Calculated properties

A Zn atom (bonded to 4 O; 3.23 Å from the defect) at an O vacancy (charge 0; the missing O was bonded to 1 Ga and 3 Zn; nearest metals Ga at 1.4 Å, Zn at 1.6 Å, Zn at 2.2 Å, Zn at 2.3 Å and Zn at 3.2 Å) in amorphous Ga-Zn oxide (Ga:Zn = 1:2) was studied in DFT-r2SCAN (remark: not checked against measurements; a learned potential made the glass; with the core hole its sign may differ), where its initial-state Zn 1s binding energy relative to the average for zinc in the defect-free film equals -0.69 eV and its initial-state contribution to the Zn 1s binding energy shift, referenced to the same atom with no defect present equals -0.04 eV. Within DFT-r2SCAN, a Zn atom (neighbours O at 1.95, 1.96 and 2.10 Å; H at 1.64 Å; nearest metal Ga at 2.91 Å; 1.64 Å from the defect) at an O vacancy holding one H (charge +1; as H on metal; the missing O was bonded to 2 Ga and 1 Zn; nearest metals Ga at 1.6 Å, Zn at 1.9 Å, Ga at 2.1 Å, Zn at 3.4 Å and Zn at 3.7 Å) in non-crystalline Ga-Zn oxide of metal composition Ga:Zn = 2:1 (remark: not checked against measurements; a learned potential made the glass; without the cell's charged background, about 0.2 eV higher per unit of positive charge; with the core hole its sign may differ) is found to have an initial-state Zn 1s binding energy relative to the average for zinc in the defect-free film of 0.34 eV and an initial-state contribution to the Zn 1s binding energy shift, referenced to the same atom with no defect present of 0.44 eV. A Zn atom (bonded to 4 O; 3.97 Å from the defect) at interstitial H (charge +1; as a hydroxyl; nearest metals Zn at 2.5 Å, Zn at 2.5 Å, Zn at 2.6 Å, Ga at 3.1 Å and In at 3.6 Å) in non-crystalline In–Ga–Zn oxide with [In]:[Ga]:[Zn] = 1:3:6 was studied in DFT-r2SCAN (remark: not checked against measurements; a learned potential made the glass; includes a lasting rearrangement of the glass; without the cell's charged background, about 0.2 eV higher per unit of positive charge; with the core hole its sign may differ), where its initial-state Zn 1s binding energy relative to the average for zinc in the defect-free film equals -0.12 eV and its initial-state contribution to the Zn 1s binding energy shift, referenced to the same atom with no defect present equals -0.13 eV. A Zn atom (bonded to 4 O; 2.48 Å from the defect) at interstitial H (charge -1; as a hydroxyl; nearest metals Zn at 2.5 Å, In at 2.5 Å, Zn at 2.6 Å, In at 2.7 Å and Zn at 2.7 Å) in non-crystalline In-Zn oxide of metal composition In:Zn = 1:3 was studied in DFT-r2SCAN (remark: not checked against measurements; a learned potential made the glass; it may ionize in a larger cell; metals trap two of the electrons, and in HSE06 such forms are almost never as stable as charge +1; without the cell's charged background, about 0.2 eV higher per unit of positive charge; with the core hole its sign may differ), where its initial-state Zn 1s binding energy relative to the average for zinc in the defect-free film equals 0.10 eV and its initial-state contribution to the Zn 1s binding energy shift, referenced to the same atom with no defect present equals -0.10 eV.